HSE06 predicts that a N-site vacancy in GaN (charge +2, spin 1/2, about C3v symmetry, nucleus: Ga with 4 N at 1.93 to 1.98 Å, 3.05 Å from the atom with the most spin, mean of 6 alike) (remark: this charge is never the stable one; rough, as it's sensitive to the k-mesh; the isotropic part lacks core polarization) has a ⁶⁹Ga principal hyperfine coupling constant (smallest in magnitude) of 18.8 MHz, a middle principal value of A(⁶⁹Ga) by magnitude of 19.1 MHz and a principal value of A(⁶⁹Ga) with the greatest magnitude of 23.1 MHz. r²SCAN+rVV10//rev-vdW-DF2 predicts that MoSi2(s) formation via MoF5(g) + 13/2 SiHCl3(g) → MoSi2(s) + 13/4 SiCl4(g) + 5/4 SiF4(g) + 13/2 HCl(g) (remark: this method missed its lab check, putting depositions too far uphill) has a ZPE-uncorrected reaction energy (electronic energies only) of -2.22 eV, a free energy change of the reaction at 200 °C, 1 bar of each gas of -3.80 eV, a free energy change of the reaction at 300 °C, 1 bar of each gas of -4.11 eV and a free energy change of the reaction at 400 °C, 1 bar of each gas of -4.42 eV. scalar-relativistic PBE0 predicts that a pair of neutral Zn and Ru atoms in vacuum (ΔE = E_pair − ΣE_atom, lowest electronic state identified) (remark: not checked against measurements) has a pair potential V(r) at r = 1.3 Å of 34.81 eV, a pair potential V(r) at r = 1.4 Å of 22.73 eV, a pair potential V(r) at r = 1.5 Å of 14.49 eV, a pair potential V(r) at r = 1.6 Å of 8.998 eV, a pair potential V(r) at r = 1.8 Å of 3.125 eV and a pair potential V(r) at r = 2 Å of 0.757 eV. ωB97M-V/C-PCM//B3LYP-D4 with no outer waters gives the reaction [B(OH)3] + C2H5NO2 ⇌ [B(C2H4NO2)(OH)2] + H2O in aqueous solution (ligand, in any protonation state: glycinate) (remark: not checked against measurements, and ωB97M-V/SMD's mean absolute error on binding constants is 8.1 log units) a log K value for the reaction at 25 °C of 0.6. r²SCAN gives a Ga atom (bonded to 4 O; to 5 O without the defect; 3.14 Å from the defect) at an O vacancy (charge 0; the missing O was bonded to 1 In, 1 Ga and 2 Zn; nearest metals Zn at 1.4 Å, Zn at 1.7 Å, In at 2.3 Å, Ga at 2.7 Å and Ga at 3.1 Å) in a-InGaZnO4 obtained at a quenching rate of 3 K ps⁻¹ (remark: such values missed their lab check; a learned potential made the glass; includes a lasting rearrangement of the glass) a ⁷¹Ga NMR quadrupolar coupling parameter C_Q of 16.4 MHz and an asymmetry parameter of the nuclear quadrupole interaction of 0.67. transition-state theory on ωB97M-V//r²SCAN+rVV10 predicts that MoF6 adsorbed on amorphous Si2N2O (1.7 NH2/nm², 3.4 OH/nm², 3.4 NH/nm²) (cell footprint 1.18 nm²) (remark: not checked against measurements; includes a surface proton's move; one patch of a glass that a learned potential made; the slab has a lower form) has an Arrhenius activation energy E_a,des for desorption of the intact molecule, T = 250 °C of 1.05 eV, a log10[k_des,mol (s⁻¹)] at 150 °C of 6.1, a log10[k_des,mol (s⁻¹)] at 250 °C of 8.4, a log10[k_des,mol (s⁻¹)] at 350 °C of 10.1 and a log10[k_des,mol (s⁻¹)] at 450 °C of 11.2. a collision-limit estimate on ωB97M(2)//PBE0-D3(BJ) predicts that the gas-phase reaction SiF3(dmp) → SiF3 + dmp (dmp: 3-dimethylaminopropyl) (remark: not checked against measurements) has an upper-limit estimate of log10(k_∞ / s⁻¹) at T = 200 °C of -26.8, an upper-limit estimate of log10(k_∞ / s⁻¹) at T = 300 °C of -18.4 and an upper-limit estimate of log10(k_∞ / s⁻¹) at T = 400 °C of -12.6. r²SCAN+rVV10//PBE0-D3(BJ) gives the gas-phase reaction Nb(CH3O)5 → Nb(CH3O)3(HCHO) + CH3OH (remark: not checked against measurements) a heat of reaction, ΔH, at 298 K of 167.6 kJ/mol. HSE06 predicts that As on Si's site next to interstitial C in diamond cubic Si in Fd-3m (charge 0, spin 1/2, about Cs symmetry, nucleus: As with 1 C at 1.90 Å and 2 Si at 2.34 Å, part of the defect, 1.9 Å from the atom with the most spin) (remark: sensitive to the k-mesh; the isotropic part lacks core polarization; in a test radical the isotropic part was over 25% off the all-electron value) has a ⁷⁵As A-tensor principal value closest to zero of -16.5 MHz, a ⁷⁵As hyperfine principal component A_2 (ordered by magnitude) of -21.0 MHz and an arsenic-75 hyperfine tensor eigenvalue with the largest absolute value of -34.2 MHz. rev-vdW-DF2 predicts that tBuOH adsorbed on bare Rh(111) (coverage 1.01 per nm², intact) has a shortest O(adsorbate)-Rh(surface) bond length of 2.24 Å. PBEsol gives the solute element W at the (111)-oriented free surface of Cu in Fm-3m (unreconstructed (557) slab with close-packed, square-faceted steps and 12.4 Å terraces, W embedded in the outermost layer on central terrace Cu sites at 7.6 Å intervals parallel to the step) a height relative to the unrelaxed terrace of -0.04 Å and a minimum W-Cu distance of 2.52 Å. one-shot HSE06 on r²SCAN+rVV10 orbitals and geometries predicts that a free-standing (101) film of 12 cation layers cut from polar orthorhombic (Pca21) ZrO2 (polar axis c, with 3 H2O taken up on each face and 1 × (H⁺ taken off on the positive face and H⁺ added on the negative face) per 37 Å² cell) (remark: not checked against measurements) has an E_surf (mean of both faces, relative to the crystal and free H2O at 0 K) of -0.02 J m-2, an energy with respect to the bulk monoclinic (P21/c) phase and isolated H2O at 0 K of 58.0 meV per cation and a parent-crystal ΔE vs. bulk monoclinic (P21/c) of 62.4 meV per cation. HSE06-D3(BJ)//r²SCAN+rVV10 gives the etch step (*N)SnF3 + HF(g) → *NH + SnF4(g) (HF breaking the last Sn-N back bond; once the site has reacted with 2 HF; Sn in place of the reacting Si atom; the site also has a dative bond to *NH; the site also has a dative bond to *NH2) on NH2/NH-terminated β-Si3N4(0001) (6.0 NH2/nm², 6.0 NH/nm²) (computational cell spanning 1.50 nm² in the surface plane) (remark: r2SCAN+rVV10 missed its lab check on barriers) an activation energy E_a with respect to the adsorbed reactant state of 1.31 eV, an E_TS (relative to separated reactants) of 0.60 eV, an E_a,rev (from adsorbed products) of 1.78 eV and an overall E_a (max. rise from any state to a later one, incl. desorption) of 2.64 eV. r²SCAN on r²SCAN+rVV10 geometries gives a C atom (bonded to H and 2 C; one of 5 alike) of intact adsorbed benzaldehyde on O(2×1)/Mo(110) with threefold-hollow adsorption at θ_O = 0.5 (θ = 0.89 nm⁻²) an atoms-in-molecules (AIM) charge on C in the ground state of -0.04 e, an atoms-in-molecules (AIM) charge on C with the core vacancy present and its charge counted of -1.25 e, a screening electrons gained by the adsorbate with the core hole (Bader count, which overstates charge transfer) of 0.58 and a range of initial-state C 1s core-level shifts among like atoms (max − min) of 0.17 eV. CCSD(T)//ωB97X-D3(BJ) gives the gas-phase dissociative ionization e⁻ + ZnEt(NMe2) → Zn(NMe2)⁺ + C2H5 + 2 e⁻ (remark: not checked against measurements) a thermodynamic threshold (T = 0 K) of 10.49 eV. PBEsol gives Cu self-diffusion along the coincidence interface of Cu(111) with N-terminated TiN(111) (4:3 coincidence cell, rotation angle 30°, TiN strained by -2.4% and -2.4%) (remark: the same calculation in r2SCAN missed its lab check; an idealized interface; may depend on the cell's width) a vacancy formation energy of Cu of 0.46 eV and an energy of formation of a Cu self-interstitial of 2.58 eV. PBEsol on r²SCAN geometries gives an extra Cu atom in amorphous Y2O3 (charge 0, mean over cells' lowest sites) (remark: not checked against measurements; a learned potential made the glass; charge or spin leaves the guest in some cells; the glass settled further in some cells) a heat of solution relative to bulk Cu of 1.38 eV and a solution energy with a gas-phase Cu atom as reference of -2.69 eV. ωB97X-D3(BJ) gives the gas-phase reaction Mo(cyclo[CH2CHCHCHCHCHCH])(CO)2 + Si(NH2)4 → MoH(cyclo[CH2CHCHCHCHCHCH])(NHSi(NH2)3)(CO)2 (second reactant: a molecular model of an amino group; surface modeled: silicon nitride) a Hirshfeld charge on Mo in the product of 0.40 e. ωB97X-D3(BJ) gives gaseous ZnH(SiH3)⁻ (doublet, anion of: hydrido(silyl)zinc) a zero-point energy of 0.754 eV, a minimum harmonic frequency ω_min of 87 cm^-1 and a largest harmonic wavenumber of 2109 cm^-1. transition-state theory on RPBE with r²SCAN+rVV10's prefactor predicts that a single Ru adatom on one layer of pseudomorphic Pt on W(110) (remark: not checked against measurements; the added element's arrangement is assumed) has a hopping rate per path in the easiest direction at 25 °C of 19000 s⁻¹, a hopping rate per path in the easiest direction at 100 °C of 810000 s⁻¹, a hopping rate per path in the easiest direction at 250 °C of 5.8e+07 s⁻¹ and a hopping rate per path in the easiest direction at 400 °C of 6.2e+08 s⁻¹. HSE06 on r²SCAN geometries predicts that a Ga atom (neighbours O at 1.85, 1.85, 1.88 and 1.89 Å; nearest metal Ga at 2.74 Å; 5.07 Å from the defect) at an O vacancy (charge +1; the missing O was bonded to 1 In, 1 Ga and 2 Zn; nearest metals In at 1.8 Å, Zn at 2.4 Å, Zn at 2.4 Å, Ga at 2.7 Å and Zn at 3.4 Å) in amorphous indium gallium zinc oxide with an atomic ratio of In:Ga:Zn = 1:1:2 (remark: a learned potential made the glass; this form is never the stable one in HSE06) has a spin-up minus spin-down s-electron count in the atomic PAW sphere of 0.003 electrons, a p contribution to the atom's net spin in its projector augmented-wave (PAW) sphere of 0.004 electrons and a d component of the site-projected spin magnetisation (PAW sphere) of 0.001 electrons. r²SCAN+rVV10 predicts that a neutral Sn atom on Si's site in clean Si(001)-(2×1) surface (cell cross-section 2.36 nm² parallel to the surface) has a mean Sn–host bond length ⟨d⟩ at a site in the outermost atomic layer of 2.68 Å, an avg. Sn-host bond length (Sn in atomic layer 2) of 2.59 Å, a mean length of the Sn atom's bonds to the host (in the third atomic layer (between the dimer rows)) of 2.56 Å, a mean length of the Sn atom's bonds to the host (in the third atomic layer (under a dimer row)) of 2.75 Å, a mean length of the Sn atom's bonds to the host (in the fourth atomic layer (between the dimer rows)) of 2.56 Å and a mean length of the Sn atom's bonds to the host (in the fourth atomic layer (under a dimer row)) of 2.53 Å. harmonic transition-state theory on optB88-vdW//rev-vdW-DF2 gives the dissociation of adsorbed CH2CHCHCH2O into adsorbed CH2CHCCH2O and H on Ru(10-15) (remark: the same calculation in rev-vdW-DF2 missed its lab check on barriers) a log10(k_1/s⁻¹), forward step, T = 200 °C of 6.1, a log10(k_1/s⁻¹), forward step, T = 300 °C of 7.2, a log10(k_1/s⁻¹), forward step, T = 400 °C of 8.0 and a log10 k_b (s⁻¹ per site, unit coverages) at 300 °C of 7.1. scalar-relativistic Hartree-Fock predicts that a pair of neutral As and Sb atoms in vacuum (ΔE = E_pair − ΣE_atom, lowest electronic state identified) (remark: not checked against measurements) has a pair potential V(r) at r = 0.3 Å of 10089.9 eV, a pair potential V(r) at r = 0.35 Å of 6827.5 eV, a pair potential V(r) at r = 0.4 Å of 4832.4 eV, a pair potential V(r) at r = 0.45 Å of 3401.7 eV, a pair potential V(r) at r = 0.5 Å of 2446.5 eV and a pair potential V(r) at r = 0.6 Å of 1376.2 eV. rev-vdW-DF2 predicts that SiH2OC(CH3)(CHC(CH3)(O)) adsorbed on Ru/Si-terminated CsCl-type RuSi(110) has a Bader charge on the adsorbate (net) of -0.75 e, a ΔΦ (after minus before adsorption) at one adsorbate per 0.97 nm² of -0.74 eV and a highest harmonic wavenumber of the adsorbate of 3050 cm^-1. RPBE//r²SCAN+rVV10 predicts that the reaction HfI* + F* + HI(g) → HfI2* + HF(g) at a top Hf atom (originally bonded to 6 F) on HfF4(100) (simulation cell with a 1.52 nm² cross-section parallel to the surface) (remark: not checked against measurements; a state may be metastable) has a reaction energy of the ligand's uptake of 1.07 eV. ωB97M-V//ωB97X-D3(BJ) gives dissociative ionization of gaseous Ir(O)H into IrO + H⁺ + 2 e⁻ by electron impact (remark: not checked against measurements; a ground state's spin is unsure) a thermodynamic threshold (T = 0 K) of 16.42 eV. B2GP-PLYP-D3(BJ)//ωB97X-D3(BJ) predicts that the gas-phase dissociative electron attachment e⁻ + W(NMe2) → W⁻ + NMe2 (remark: not checked against measurements) has a thermodynamic threshold (T = 0 K) of 2.76 eV. LDA on r²SCAN+rVV10 geometries predicts that an MFM capacitor at V = 0 (film: Pca21 Hf0.5Zr0.5O2 (001), both electrodes: TiN (111) with Ti termination) (8 cation planes thick, ordered alloy, rock-salt TiN strained to fit the film, abrupt single-domain model, polarization counted from cubic fluorite, with 1/2 F added for each outermost cation at its top interface) (remark: not checked against measurements; sensitive to spin) has a difference in average electron barrier height of the two interfaces (polarization up minus down) of 0.23 eV. r²SCAN+rVV10 predicts that the ligand transfer F* + Hhfac → hfac* + HF, which hands hfac to a top Al atom (originally bonded to 5 F) on amorphous-phase AlF3 (simulation cell with a 1.39 nm² cross-section parallel to the surface) (remark: one site of one small amorphous model) has a zero-point vibrational energy correction to the barrier from the adsorbed state of -0.05 eV, a difference in zero-point vibrational energy between the transition state and the separated reactants of -0.06 eV and a zero-point correction to the adsorption energy before reaction of 0 eV. harmonic transition-state theory on rev-vdW-DF2 predicts that loss of one Br atom from adsorbed SiBrCl2 to the surface, forming SiCl2* and Br*, on Si-terminated Mo3Si(110) (remark: this method missed its lab check on barriers) has a log10(k_1/s⁻¹), forward step, T = 200 °C of 10.7, a log10(k_1/s⁻¹), forward step, T = 300 °C of 11.0, a log10(k_1/s⁻¹), forward step, T = 400 °C of 11.3 and a log10 k_b (s⁻¹ per site, unit coverages) at 300 °C of 11.1. LDA predicts that rutile-phase TiO2 ((110) film strained 50% of the way to the lattice of SnO2, space group Ima2) (remark: not checked against measurements; its symmetry isn't settled) has a strain energy referenced to the fully relaxed, stress-free cell of 105.3 meV per formula unit, a mean of the two in-plane principal stresses (tension taken as positive) of 13.1 GPa, a basal-parameter misfit strain imposed on the film plane (+ tensile, − compressive) of 1.90 % and an in-plane strain ε_c imposed through lattice constant c (tensile > 0) of 4.67 %.